{"formula": "tetragonal calcium dichloride(101) slab", "case": "10.4 Å thick film", "xc": "DFT-r2SCAN", "ionisation energy [eV]": 7.50}
{"formula": "Mn2Ga3(100) slab", "sg": "P4/m, no. 83", "case": "9.0 Å thick film", "xc": "DFT-PBEsol", "γ_surf [J m⁻²]": 1.52}
{"formula": "Zr4InGeN2", "sg": "P-6m2, no. 187", "case": "neutral vacancy on the nitrogen sublattice, supercell of 32 atoms", "xc": "HISS", "density of states within about 0.4 eV of the Fermi energy [states/eV per atom]": 0.388}
{"formula": "Ni7GaP2", "sg": "I4/mmm", "case": "(100) surface, 7.2 Å film", "xc": "DFT-PBEsol", "WF [eV]": 4.76}
{"formula": "delafossite AgAlO2", "sg": "R-3m", "case": "Cd substituting for Ag, 1 in 7", "xc": "r2SCAN+SOC", "remark": "doubtful: it includes the strain energy of another functional's geometry", "substitution energy [eV]": 0.34}
{"formula": "strontium zincate(11-20) slab", "sg": "R-3m, no. 166", "case": "3.8 Å thick film", "xc": "DFT-r2SCAN", "electron affinity [eV]": 2.03}
{"formula": "Mg3PdCu", "sg": "Cmcm", "case": "neutral Mg vacancy (site 3 of 3), 30-atom cell", "xc": "DFT-r2SCAN", "average outward displacement of the defect's nearest neighbors [Å]": -0.237, "max. displacement of host atoms [Å]": 0.287}
{"formula": "NaAg2PS4", "sg": "I-42m", "case": "Si substituting for P, 1 in 4", "xc": "DFT-r2SCAN", "substitution energy [eV]": -0.67}
{"formula": "ordered CaGa1.5Al0.5(010) slab", "sg": "Cm, no. 8", "case": "9.0 Å thick film", "xc": "DFT-r2SCAN", "WF [eV]": 3.77}
{"formula": "TiVO4(001) slab", "sg": "P2_1/m, no. 11", "case": "17.9 Å thick film", "xc": "DFT-HSE06", "ionisation energy [eV]": 6.32}
{"formula": "Ba3MgFe2O9", "sg": "P-3m1", "case": "Mn substituting for Fe, 1 in 6", "xc": "DFT-HSE06", "calculated maximum gap around the Fermi energy [eV]": 0.746, "calculated energy gap between occupied and unoccupied states [eV]": 0.310, "net spin magnetisation per cell [Bohr magnetons]": 1, "maximum atom-resolved spin moment [Bohr magnetons]": 2.861}
{"formula": "BaCuSb(11-20) slab", "sg": "P6_3/mmc, no. 194", "case": "9.1 Å thick film", "xc": "WC", "remark": "doubtful: it includes the strain energy of another functional's geometry", "γ_surf [J m⁻²]": 0.67}